Computed values

zinc blende gallium(III) phosphide, Cu_i, net charge +1 e
functional: DFT-r2SCAN
diagonal element of the isotropic on-site force-constant matrix of Cu: 2.4 eV/Å²

dipolar dissociation (DD) channel e⁻ + SnHF → H⁻ + [SnF]⁺ + e⁻ (gas phase)
functional: PBE0-D3(BJ)//ωB97X-D3(BJ)
remark: not checked against measurements
thermochemical threshold at 0 K: 9.15 eV